Simulation summary

Crystal	Case	Method	Remark	ΔE$_{el}$(doublet → quartet) [eV]
gaseous CoCp(CO)(NMe3)⁺	doublet, cation of: carbonyl(cyclopentadienyl)(trimethylamine)cobalt	ωB97M-V//ωB97X-D3(BJ)	-	0.46
gaseous Ni(OH)(dmamp)⁺	doublet, cation of: (1-dimethylamino-2-methyl-2-propoxo)(hydroxo)nickel	r2SCAN-D4//ωB97X-D3(BJ)	-	0.77
gaseous CoCp(chd)⁻	doublet, anion of: (1,3-cyclohexadiene)(cyclopentadienyl)cobalt	B2GP-PLYP-D3(BJ)//ωB97X-D3(BJ)	-	0.73
gaseous CoCp(CO)(OH2)⁺	doublet, cation of: aqua(carbonyl)(cyclopentadienyl)cobalt	r2SCAN-D4//ωB97X-D3(BJ)	-	0.79
gaseous CrCp(CO)(NO)⁺	doublet, cation of: carbonyl(cyclopentadienyl)(nitrosyl)chromium	B2GP-PLYP-D3(BJ)//ωB97X-D3(BJ)	the quartet is spin-contaminated, so the true gap may differ much; a ground state's spin is unsure	-0.03